C2 O1 Zr4 [P-1] by r2SCAN → density of states within about 0.4 eV of the Fermi level 0.321 states/eV per atom
D03 Fe3Ge, substitutional Ga impurity at the Fe site (next to 8 Fe), 1 out of 24 by PBEsol → density of states within about 0.4 eV of the Fermi level 0.963 states/eV per atom, spin polarisation near the Fermi level 0.51 %, net spin moment of the cell 35.75 μB, largest spin moment on one atom 2.574 μB
BaIrO3 [C2/c], Bi substituting for Ba (10-fold site), 1 in 6 by optB88-vdW → density of states within about 0.4 eV of the Fermi level 0.536 states/eV per atom
CaMg8Pd4 [C2/m], Cu substituting for Pd, 1 in 8 by r2SCAN → density of states within about 0.4 eV of the Fermi level 0.410 states/eV per atom
WInO4 [P21/c], F substituting for O (2-fold site), 1 in 16 by PBEsol → density of states within about 0.4 eV of the Fermi level 0.414 states/eV per atom
A15 Mo3Ge [Pm-3n], In substituting for Ge, 1 in 8 by r²SCAN+SOC (remark: doubtful: the average over energy may be far from the value at the Fermi level itself, and can even change the other way) → density of states within about 0.4 eV of the Fermi level 0.488 states/eV per atom
C7 Nb4 Ta3 [R-3m] by PBEsol → density of states within about 0.4 eV of the Fermi level 0.335 states/eV per atom
Cr1 In7 Ni8 [Cmmm], middle impurity pair by r2SCAN → density of states within about 0.4 eV of the Fermi level 0.521 states/eV per atom, spin polarisation near the Fermi level -3.39 %, net spin moment of the cell 8.864 μB, largest spin moment on one atom 3.558 μB
Au3 Cu8 [C2/m] by r2SCAN → density of states within about 0.4 eV of the Fermi level 0.284 states/eV per atom
Hf2TaS4Te2 [P3m1], V substituting for Ta, 1 in 4 by MS1 → density of states within about 0.4 eV of the Fermi level 0.385 states/eV per atom, net spin moment of the cell 0.006 μB, largest spin moment on one atom 0.001 μB
Ni9 Sb1 Zn2 [P4/mmm] by optPBE-vdW → density of states within about 0.4 eV of the Fermi level 1.043 states/eV per atom, spin polarisation near the Fermi level -27.05 %, largest spin moment on one atom 0.402 μB
Nb3V2W3 [Cmmm] by r²SCAN+SOC → density of states within about 0.4 eV of the Fermi level 1.043 states/eV per atom, energy of mixing from V5W3 and Nb5W3 in the Cmmm structure 28.95 meV/atom
As3 Ca6 O2 [Fmmm] by HISS → density of states within about 0.4 eV of the Fermi level 0.450 states/eV per atom
Ca4LaY3Te7S [Cm], far pair by rev-vdW-DF2 → density of states within about 0.4 eV of the Fermi level 0.427 states/eV per atom
CoCu4Al2 [I4mm], neutral Cu vacancy (next to 4 Al, 4 Co and 4 Cu), 35-atom cell by PBEsol → density of states within about 0.4 eV of the Fermi level 0.622 states/eV per atom, spin polarisation near the Fermi level -46.44 %, net spin moment of the cell 8.211 μB, largest spin moment on one atom 1.658 μB
Ge2 Pr1 Ru2 [I4/mmm] by PBEsol → density of states within about 0.4 eV of the Fermi level 1.472 states/eV per atom, spin polarisation near the Fermi level 64.31 %, largest spin moment on one atom 2.042 μB
Fe4 In1 Ti1 [F-43m], neutral Ti-site vacancy, simulation box of 24 atoms by PBEsol (remark: doubtful) → density of states within about 0.4 eV of the Fermi level 0.878 states/eV per atom, spin polarisation near the Fermi level -11.51 %, net spin moment of the cell 25.98 μB, largest spin moment on one atom 1.809 μB
Nb1 O8 Ti3 [Pmm2], neutral native Ti interstitial, simulation box of 24 atoms by vdW-DF3-opt2 → density of states within about 0.4 eV of the Fermi level 0.686 states/eV per atom
Co6 Pd1 [R-3m] by WC → density of states within about 0.4 eV of the Fermi level 1.101 states/eV per atom, spin polarisation near the Fermi level -66.90 %, largest spin moment on one atom 1.745 μB
Ga2 La1 Rh3 [P6/mmm], substitutional Sr impurity at the La site, 1 out of 6 by r²SCAN+SOC → density of states within about 0.4 eV of the Fermi level 0.484 states/eV per atom
Hf1 Sb1 [P213], substitutional Nb impurity at the Hf site, 1 out of 16 by r²SCAN+SOC → density of states within about 0.4 eV of the Fermi level 0.386 states/eV per atom
gray antimony (Sb), substitutional Li impurity, 1 out of 32 by HSE12s → density of states within about 0.4 eV of the Fermi level 0.207 states/eV per atom
moncheite (PtTe2), substitutional Nb impurity at the Pt site, 16.7% Nb doping by r²SCAN+SOC → density of states within about 0.4 eV of the Fermi level 0.351 states/eV per atom
Au2 Nb3 [I4/mmm], substitutional La impurity at the Nb site (next to 5 Au and 9 Nb), 1 out of 15 by vdW-DF → density of states within about 0.4 eV of the Fermi level 0.710 states/eV per atom